First-principles data

Task: estimate the rev-vdW-DF2 result for the band of the umbrella of CH3 bonded to N (6 modes per cell) at the reacting site after the step O-H* + Mo(NMe2)4 → O-Mo(NMe2)3* + HNMe2 on OH-terminated α-cristobalite SiO<sub>2</sub>(101) with 4.9 single Si-OH groups per nm² (cell area 1.6 nm²) (remark: not checked against measurements; the product may have lower forms).
Answer: integrated IR absorption intensity per cell, polarised along the surface normal 1.6 km/mol